DFT results

- PbO2 (space group Pnma), (001) surface, 14.1 Å film: HSE (remark: doubtful: it includes the strain energy of another functional's geometry) E_surf 0.91 J/m2
- LaRhNiSnAs (space group P4/nmm), (100) surface, 4.3 Å film: GGA-PBEsol E_surf 1.10 J/m2
- Cs2 Se4 Sn2 Sr1 (space group C2/m, No. 12), (0 1 0)-oriented surface, 8.5 Å film: PBEsol+D3 (remark: doubtful: it includes the strain energy of another functional's geometry) E_surf 0.42 J/m2
- Sb1 Sc1 Sr1 (space group P4/nmm, No. 129), (1 0 0)-oriented surface, 4.5 Å film: HSE (remark: doubtful: it includes the strain energy of another functional's geometry) E_surf 0.76 J/m2
- WMn2Si (space group Fm-3m), (110) surface, 4.1 Å film: HSE (remark: doubtful: it includes the strain energy of another functional's geometry) E_surf 1.77 J/m2
- Al4 Ga1 N5 (space group I4/m, No. 87), (1 1 0)-oriented surface, 4.6 Å film: GGA-PBEsol E_surf 2.62 J/m2
- Cs1 In2 O2 Rb1 (space group Cm, No. 8), (0 1 0)-oriented surface, 3.6 Å film: GGA-PBEsol (remark: doubtful: the cells may differ in a second way, such as a distortion that only some of them made, so their differences needn't come from the stated change) E_surf 0.24 J/m2
- La4 Se5 Y1 (space group I4/mmm, No. 139), (1 1 0)-oriented surface, 6.0 Å film: PET-OMAD-S (machine-learned potential) E_surf 0.48 J/m2
- C1 Ga1 Ti2 (space group R3̄m, No. 166), (112̄0)-oriented surface, 7.6 Å film: GGA-PBEsol E_surf 2.65 J/m2
- Au1 In1 Ni2 Sb1 (space group P3m1, No. 156), (112̄0)-oriented surface, 6.3 Å film: MACE-MPA-0 (machine-learned potential) E_surf 0.79 J/m2
- Te4 Zr5 (space group I4/m, No. 87), (1 0 1)-oriented surface, 3.6 Å film: GGA-PBEsol E_surf 1.22 J/m2
- Nb2 Ru1 (space group P3̄m1, No. 164), (101̄0)-oriented surface, 11.7 Å film: DFT-LDA (remark: doubtful: it includes the strain energy of another functional's geometry) E_surf 2.91 J/m2
- Be2 Mg1 Se3 (space group Cc, No. 9), (0 1 0)-oriented surface, 17.3 Å film: PET-MAD-S 1.6 (machine-learned potential) E_surf 0.53 J/m2
- Fr2Te3 (space group Cmc21), (110) surface, 6.9 Å film: PET-MAD-S 1.6 (machine-learned potential) E_surf 0.19 J/m2
- Hf2TaIr (space group P4/mmm), (110) surface, 9.2 Å film: DFT-LDA (remark: doubtful: it includes the strain energy of another functional's geometry) E_surf 2.39 J/m2
- Cd4 Hg1 Se1 Te4 (space group Cm, No. 8), (0 1 0)-oriented surface, 9.1 Å film: Stillinger-Weber (force field) E_surf 0.58 J/m2
- Ag1 Co1 (space group P3̄m1, No. 164), (101̄0)-oriented surface, 9.3 Å film: r²SCAN+rVV10 (remark: doubtful: it includes the strain energy of another functional's geometry) E_surf 1.24 J/m2
- Cu1 In1 (space group I4/m, No. 87), (1 0 0)-oriented surface, 14.1 Å film: GGA-PBEsol E_surf 0.91 J/m2
- Bi2 O6 U1 (space group P3̄m1, No. 164), (112̄0)-oriented surface, 3.9 Å film: r²SCAN E_surf 0.37 J/m2
- Ag1 La1 Y1 Zn1 (space group F4̄3m, No. 216), (1 1 0)-oriented surface, 15.5 Å film: r²SCAN+SOC (remark: doubtful: it includes the strain energy of another functional's geometry) E_surf 0.93 J/m2
- Cl1 O1 Tb1 (space group P4/nmm, No. 129), (1 0 0)-oriented surface, 3.9 Å film: GGA-PBEsol E_surf 0.40 J/m2
- Ir1 Rh1 (space group Pmmn, No. 59), (1 1 0)-oriented surface, 11.0 Å film: SevenNet-l3i5 (machine-learned potential) E_surf 1.89 J/m2
- MgRu2Ge2 (space group I4/mmm), (100) surface, 6.3 Å film: HSE (remark: doubtful: it includes the strain energy of another functional's geometry) E_surf 1.86 J/m2
- MgCu2SiS4 (space group I-42m), (100) surface, 5.4 Å film: r²SCAN E_surf 1.00 J/m2